Calculated properties

compound & space group & method & bulk modulus K [GPa] \\
\hline
Na2SrPbI6 & No. 146 & DFT-PBEsol & 16 \\